When an interstitial carbon atom (C_i) in cristobalite-like germanium(IV) selenide [I-42d, tetragonal] is calculated with the study of a defect (r²SCAN+rVV10, against HSE06's band edges), the formation energy of the defect with the Fermi level at mid-gap, under growth conditions that favour it is 2.98 eV and the interstitial E_f at E_F = E_g/2 (elemental chemical potential) is 2.98 eV.

We ran the study of a defect (r²SCAN+rVV10, against HSE06's band edges) on Tl on Mg's site in Mg2CdZn2Te5 [I-4m2] and found that its formation energy of the defect with the Fermi level at mid-gap, under growth conditions that favour it is 0.87 eV and its formation energy of the defect on its preferred site (Fermi level at midgap, most favourable chemical potentials) is 0.87 eV.

When an interstitial phosphorus atom (P_i) in In3GaSb4 [I-42m, tetragonal] is calculated with the study of a defect (r²SCAN+rVV10, against HSE06's band edges), the formation energy of the defect with the Fermi level at mid-gap, under growth conditions that favour it is 2.73 eV and the interstitial E_f at E_F = E_g/2 (elemental chemical potential) is 2.11 eV.

When tin substituting for arsenic (Sn_As) in MgAs2 [I4122, tetragonal] is calculated with the study of a defect (r²SCAN, against HSE06's band edges), the formation energy of the defect with the Fermi level at mid-gap, under growth conditions that favour it is 1.65 eV.

When an interstitial hydrogen atom (H_i) in Li3PaSe4 [P2/c, monoclinic] is calculated with the study of a defect (r²SCAN, against HSE06's band edges), the formation energy of the defect with the Fermi level at mid-gap, under growth conditions that favour it is 1.28 eV.

When germanium substituting for oxygen (Ge_O) in antiperovskite Ca3SnO [Pm-3m, cubic] is calculated with the study of a defect (r²SCAN, against HSE06's band edges), the formation energy of the defect with the Fermi level at mid-gap, under growth conditions that favour it is 3.73 eV.

When an interstitial lithium atom (Li_i) in MgHg2CdSe4 [I-42m, tetragonal] is calculated with the study of a defect (r²SCAN+rVV10, against HSE06's band edges), the formation energy of the defect with the Fermi level at mid-gap, under growth conditions that favour it is -0.10 eV and the interstitial E_f at E_F = E_g/2 (elemental chemical potential) is -1.98 eV.

When an interstitial nitrogen atom (N_i) in MgBeSn2P4 [I-4, tetragonal] is calculated with the study of a defect (r²SCAN, against HSE06's band edges), the formation energy of the defect with the Fermi level at mid-gap, under growth conditions that favour it is 3.24 eV and the interstitial E_f at E_F = E_g/2 (elemental chemical potential) is 1.49 eV.